First-principles data

formula; symmetry; method; remark; result
V (100) (Im-3m) deposited on VN (100) (Fm-3m); -; r2SCAN+rVV10; -; "separation work 5.24 J/m2; closest atomic contact across the interface 1.89 Å; work function of the film minus that of the substrate 0.303 eV"
ZnIrHf2; Fm-3m; a learned potential, on a structure that the potential relaxed and DFT didn't; -; "mean atomic volume of the structure optimised with a machine-learned potential and not with DFT 17.62 Å^3/atom; energy of formation ΔE_f from a machine-learned interatomic potential at the geometry optimized with that potential rather than DFT -0.563 eV atom⁻¹; energy relative to competing phases from a machine-learning potential, on a geometry optimized with the potential but not with DFT 70 meV/atom"
ZrN (100)/ML GaS junction; -; r2SCAN+rVV10 with HSE06 band edges; "the sheet didn't stay whole; this method failed a lab check: a barrier's change between two contacts, against spectra"; "Schottky barrier to the conduction band 0.576 eV; Schottky barrier to the valence band 2.70 eV"
RbI (110) (Fm-3m)/Sr2PdO3 (001) (Immm); -; r2SCAN+rVV10 with HSE06 band edges; -; "valence band step from the substrate to the film -1.71 eV; conduction band step from the substrate to the film 0.865 eV"
R-3c Al2O3(01-12) on P41212 TeO2(100); -; r2SCAN+rVV10 with HSE06 band edges; -; "valence band step from the substrate to the film -1.09 eV; conduction band step from the substrate to the film 2.98 eV"
ErSb (100) (Fm-3m) deposited on CdS (10-10) (P6_3mc); -; r2SCAN+rVV10; -; "closest atomic contact across the interface 2.72 Å; interfacial dipole -0.747 eV"
YSi2 (101) (I4_1/amd) on AlN (10-10) (P6_3mc); -; r2SCAN+rVV10 with HSE06 band edges; this method failed a lab check: a barrier's change between two metals on one substrate; "Schottky barrier to the conduction band 2.22 eV; Schottky barrier to the valence band 3.43 eV"
PbBr2 (001) (Pnma)/GaAs (111)B (F-43m); -; r2SCAN+rVV10 with HSE06 band edges; -; "valence band step from the substrate to the film -2.02 eV; conduction band step from the substrate to the film 0.188 eV"
Ta4CN3; P-6m2; r2SCAN; -; "ρ_calc 14.77 g/cm³; formation energy ΔE_cp relative to the most competing phases 106 meV/atom; cohesive energy per atom 7.81 eV atom⁻¹; N(E_F) 0.31 per eV per atom"
2D heterostructure PtTeS/MoSe2; -; r2SCAN+rVV10 with HSE06 band edges; this method failed a lab check: barrier for holes; valence band step from the top layer to the bottom layer 0.680 eV
CuNa7Te2O10; P-1; r2SCAN; -; net spin moment 0.00 μB/atom
GaTa2Zr2B6; P3m1; r2SCAN+rVV10; -; work of adhesion to Cu(111) (r2SCAN+rVV10) 4.13 J/m2